GaN with 8.33% cation-site B doping in the layered-hexagonal (h-BN-type) phase, layers held planar, stress-free, one quasi-random Ga44B4N48 cell | HSE06 on r²SCAN+rVV10 geometries (remark: not checked against measurements) | energy referenced to the wurtzite polymorph 431.9 meV per formula unit
zinc blende Zn0.67Mg0.33O with uncompensated vacancies on 6.25% of the O sites, stress-free, one quasi-random Zn32Mg16O45 cell | PBEsol (remark: not checked against measurements) | energy referenced to the wurtzite polymorph 24.6 meV per formula unit
cubic rocksalt (B1) AlN with 20.8% scandium substitution on the cation sublattice, stress-free, one quasi-random Al38Sc10N48 cell | LDA (remark: the same calculation in r2SCAN+rVV10 missed its lab check) | energy referenced to the wurtzite polymorph 74.1 meV per formula unit
Mg-alloyed layered hexagonal ZnO (buckling fixed at zero) with an overall Mg cation fraction of 25% and doped and undoped layers alternating along the c axis, stress-free, Zn36Mg12O48 cell | HSE06 on r²SCAN+rVV10 geometries (remark: not checked against measurements) | energy referenced to the wurtzite polymorph 84.5 meV per formula unit
Ga0.75Sc0.25N with 2.08% cation-site Lu doping in the layered-hexagonal (h-BN-type) phase, layers held planar, stress-free, one quasi-random Ga35Sc12LuN48 cell | PBEsol (remark: not checked against measurements) | energy referenced to the wurtzite polymorph 236.2 meV per formula unit
layered hexagonal (held flat) AlN with Sc on 50% of the cation sites, with the dopants confined to every second basal plane, stress-free, Al24Sc24N48 cell | PBEsol (remark: not checked against measurements) | energy referenced to the wurtzite polymorph 34.8 meV per formula unit
zinc blende Al0.83Sc0.17N doped with 8.33% Ga on the cation sites, stress-free, one quasi-random Al36Sc8Ga4N48 cell | r²SCAN (remark: not checked against measurements) | energy referenced to the wurtzite polymorph 69.0 meV per formula unit
zinc blende GaN doped with 29.2% Sc on the cation sites, stress-free, one quasi-random Ga34Sc14N48 cell | HSE06 on r²SCAN+rVV10 geometries (remark: not checked against measurements) | energy referenced to the wurtzite polymorph 61.0 meV per formula unit
zinc blende Al0.67Sc0.33N with Ge on 18.8% of the cation sites and compensating vacancies on 6.25% of the cation sites, stress-free, one quasi-random Al20Sc16Ge9N48 cell | HSE06 on r²SCAN+rVV10 geometries (remark: not checked against measurements) | energy referenced to the wurtzite polymorph 100.3 meV per formula unit
B-alloyed layered hexagonal AlN (buckling fixed at zero) with an overall B cation fraction of 16.7% and doped and undoped layers alternating along the c axis, stress-free, Al40B8N48 cell | PBEsol (remark: not checked against measurements) | energy referenced to the wurtzite polymorph 280.2 meV per formula unit
rock salt AlN with Zn on 25% of the cation sites and W on 8.33% of the cation sites, stress-free, one quasi-random Al32Zn12W4N48 cell | PBEsol (remark: the same calculation in r2SCAN+rVV10 missed its lab check) | energy referenced to the wurtzite polymorph 227.7 meV per formula unit
Ga-doped layered hexagonal Zn0.67Mg0.33O with charge-compensating cation vacancies (Ga on 12.5%, vacancies on 6.25% of cation sites), layers held flat, stress-free, one quasi-random Zn23Mg16Ga6O48 cell | r²SCAN+rVV10 (remark: not checked against measurements) | energy referenced to the wurtzite polymorph 1.4 meV per formula unit